PBEsol on r²SCAN geometries run on Ni3Si in Pm-3m, Ru on Si's site, rich limits set by the pure elements or spontaneous vacancies, ignoring other compounds (remark: not checked against measurements) finished: solution energy (Ni-rich, Ru from bulk Ru) = 1.37 eV, solution energy (Si-rich, Ru from bulk Ru) = 3.48 eV
r²SCAN run on orthorhombic Ni₂Si in Pnma, B trapped at a vacancy of Si, B coordinated by 9 Ni, vacancy formation energy included, B from B₂H₆ releasing H₂, removed Si referenced to elemental Si (remark: not checked against measurements) finished: solution energy (without zero-point energy) = 1.39 eV, solution energy (with zero-point energy) = 1.02 eV
r²SCAN+rVV10 on r²SCAN geometries run on interstitial V in amorphous Si₃N₄, defect charge +4, E_F at mid-gap, mean over cells (lowest-energy site in each) (remark: not checked against measurements; a learned potential made the glass; charge or spin leaves the guest in some cells; the guest binds to a flaw of the glass in some cells) finished: solution energy (against bulk V) = 4.51 eV, solution energy (against a free V atom) = -0.40 eV
r²SCAN run on cubic OsAl in Pm3̄m, Na replacing Al (remark: not checked against measurements) finished: solution energy (against bulk Na and bulk Al) = 4.92 eV
r²SCAN run on tetragonal RuO₂ in P4₂/mnm, interstitial S atom, stablest site, S surrounded by 3 O atoms, host Ru shifted off lattice sites, S extracted from H₂S with H₂ evolved (remark: not checked against measurements; run without spin, though r2SCAN would give the crystal moments) finished: solution energy (without zero-point energy) = 3.64 eV, solution energy (with zero-point energy) = 3.63 eV
PBEsol on rescaled r²SCAN geometries run on Ta4N5 in I4/m, O trapped at a vacancy of N, the lowest of the inequivalent N sites, O next to 5 Ta and 1 N, including the vacancy's formation, O taken from H2O with release of H2, removed N referred to the pure element (remark: not checked against measurements) finished: solution energy (without zero-point energy) = 1.45 eV, solution energy (with zero-point energy from r2SCAN) = 1.23 eV
PBEsol on r²SCAN geometries run on an extra La atom in amorphous Ti37Al27C36, relaxed from the largest voids, mean over sites (remark: not checked against measurements; a learned potential made the glass) finished: solution energy (against bulk La) = 0.20 eV
RPBE on r²SCAN geometries run on hexagonal Ta₅N₆ in P6₃/mcm, Sn replacing N (remark: not checked against measurements) finished: solution energy (against bulk Sn and N2) = 6.30 eV
RPBE on r²SCAN geometries run on TiSi in Pnma, Fe on Ti's site, rich limits set by the pure elements or spontaneous vacancies, ignoring other compounds (remark: not checked against measurements) finished: solution energy (Ti-rich, Fe from bulk Fe) = 2.06 eV, solution energy (Si-rich, Fe from bulk Fe) = 0.59 eV
r²SCAN run on cubic IrAl in Pm3̄m, K replacing Al (remark: not checked against measurements; the ideal crystal is unstable in this method; may not be converged with the cell's size) finished: solution energy (against bulk K and bulk Al) = 5.85 eV
r²SCAN run on tetragonal TiTaN₂ in I4₁/amd, interstitial F atom, most stable site, F next to 1 Ti and 2 Ta and 4 N, host N displaced off the lattice sites, F taken from HF with release of H2 (remark: not checked against measurements; the real crystal is probably full of vacancies, unlike this ideal one) finished: solution energy (without zero-point energy) = 3.92 eV, solution energy (with zero-point energy) = 3.88 eV
r²SCAN run on Ti2AlC in P63/mmc, P trapped at a vacancy of C, P next to 6 Ti, including the vacancy's formation, P taken from P2 gas, removed C referred to the pure element (remark: not checked against measurements) finished: solution energy (without zero-point energy) = 0.21 eV, solution energy (with zero-point energy) = 0.27 eV
r²SCAN+rVV10 on rescaled r²SCAN geometries run on ZrSi2 in Cmcm, interstitial Cl, most stable site, Cl taken from Cl2 gas (remark: not checked against measurements) finished: solution energy (without zero-point energy) = 3.71 eV, solution energy (with zero-point energy from r2SCAN) = 3.73 eV
r²SCAN run on MoSi2 in I4/mmm, Sb on Si's site, rich limits set by the pure elements or spontaneous vacancies, ignoring other compounds (remark: not checked against measurements; may not be converged with the cell's size) finished: solution energy (Mo-rich, Sb from bulk Sb) = 1.58 eV, solution energy (Si-rich, Sb from bulk Sb) = 2.29 eV
r²SCAN run on interstitial Ir in amorphous GeSe, defect charge +1, E_F at mid-gap, mean over cells (lowest-energy site in each) (remark: not checked against measurements; a learned potential made the glass) finished: solution energy (against bulk Ir) = -0.70 eV, solution energy (against a free Ir atom) = -7.80 eV
PBEsol on rescaled r²SCAN geometries run on hexagonal TaN in P6̄m2, Cl trapped at a vacancy of Ta, Cl coordinated by 6 N and 7 Ta, vacancy formation energy included, Cl from HCl releasing H₂, removed Ta referenced to elemental Ta (remark: not checked against measurements) finished: solution energy (without zero-point energy) = 7.55 eV, solution energy (with zero-point energy from r2SCAN) = 7.55 eV
RPBE on r²SCAN geometries run on TaC in Fm-3m, Sb on Ta's site (remark: not checked against measurements) finished: solution energy (against bulk Sb and bulk Ta) = 6.18 eV
rev-vdW-DF2 on r²SCAN+rVV10 geometries run on Ga₂O₃ glass, one Kr atom, most favorable site in one cell, center to nearest glass atom 1.38 Å before insertion, shortest contact after insertion 2.78 Å for Kr–O (remark: not checked against measurements; a learned potential made the glass; bonds of the glass change) finished: solution energy (from the free gas, negative if bound) = 1.08 eV
PBEsol on rescaled r²SCAN geometries run on cubic NbC in Fm3̄m, F trapped at a vacancy of Nb, F in V_Nb (5 Nb, 7 C nearby), displaced host C, solution energy with vacancy formation, μ_F from F₂(g), μ_Nb = elemental Nb (remark: not checked against measurements; the defect's cell may have distorted, which slightly raises its energy) finished: solution energy (without zero-point energy) = 2.81 eV, solution energy (with zero-point energy from r2SCAN) = 2.83 eV
r²SCAN run on hexagonal NbSi₂ in P6₂22, interstitial Be atom (remark: not checked against measurements) finished: solution energy (against bulk Be) = 1.28 eV
r²SCAN on r²SCAN+rVV10 geometries run on bond-switch-generated a-SiO₂ of normal density, one Cl2 molecule, most favorable site in one cell, center to nearest glass atom 2.79 Å before insertion, shortest contact after insertion 3.02 Å for Cl–O (remark: not checked against measurements; the glass is a bond-switching model) finished: solution energy (from the free gas, negative if bound) = 0.18 eV
RPBE on rescaled r²SCAN geometries run on TiN in Fm-3m, C trapped at a vacancy of N, C next to 6 Ti, including the vacancy's formation, C taken from CH4 with release of H2, removed N referred to the pure element (remark: not checked against measurements) finished: solution energy (without zero-point energy) = 2.50 eV, solution energy (with zero-point energy from r2SCAN) = 1.98 eV
r²SCAN+rVV10 on r²SCAN geometries run on interstitial Ru in amorphous Sc₂O₃, defect charge +2, E_F at mid-gap, mean over cells (lowest-energy site in each) (remark: not checked against measurements; a learned potential made the glass; the glass settled further in some cells) finished: solution energy (against bulk Ru) = 2.52 eV, solution energy (against a free Ru atom) = -4.15 eV
HSE06 on r²SCAN geometries run on interstitial Ti in amorphous Al₂O₃, defect charge +2, E_F at mid-gap, mean over cells (lowest-energy site in each) (remark: not checked against measurements; a learned potential made the glass) finished: solution energy (against a free Ti atom) = -5.90 eV
r²SCAN run on AuAl2 in Fm-3m, Ca on Au's site (remark: not checked against measurements) finished: solution energy (against bulk Ca and bulk Au) = 3.61 eV
RPBE on rescaled r²SCAN geometries run on W in Pm-3n, I trapped at a vacancy, the lowest of the inequivalent W sites, I next to 14 W, including the vacancy's formation, I taken from I2 gas (remark: not checked against measurements) finished: solution energy (without zero-point energy) = 5.19 eV, solution energy (with zero-point energy from r2SCAN) = 5.21 eV
RPBE on r²SCAN geometries run on cubic CoSi₂ in Fm3̄m, interstitial In atom (remark: not checked against measurements; it pushes an atom of Si off its site) finished: solution energy (against bulk In) = 3.24 eV
HSE06 on r²SCAN geometries run on an extra Mo atom in amorphous SiO2 of low density, charge 0, mean over cells' lowest sites (remark: not checked against measurements; the glass is a bond-switching model) finished: solution energy (against a free Mo atom) = -0.64 eV
RPBE on r²SCAN geometries run on Ti in P63/mmc, interstitial Pd (remark: not checked against measurements) finished: solution energy (against bulk Pd) = 1.33 eV
r²SCAN run on cubic PtAl₂ in Fm3̄m, Rh replacing Pt, element-rich limits at μ_i = μ_i(pure element) or where a vacancy formation energy reaches zero, other compounds neglected (remark: not checked against measurements) finished: solution energy (Pt-rich, Rh from bulk Rh) = 0.81 eV, solution energy (Al-rich, Rh from bulk Rh) = -2.09 eV
r²SCAN+rVV10 run on La₂Si₂O₇ glass, one H2 molecule, most favorable site in one cell, center to nearest glass atom 2.55 Å before insertion, shortest contact after insertion 2.25 Å for H–O (remark: not checked against measurements; a learned potential made the glass) finished: solution energy (from the free gas, negative if bound) = -0.05 eV, zero-point correction to the solution energy = 0.13 eV
r²SCAN+rVV10 on rescaled r²SCAN geometries run on WC in P-6m2, P trapped at a vacancy of W, P next to 3 C and 1 W, including the vacancy's formation, P taken from P2 gas, removed W referred to the pure element (remark: not checked against measurements) finished: solution energy (without zero-point energy) = 4.59 eV, solution energy (with zero-point energy from r2SCAN) = 4.61 eV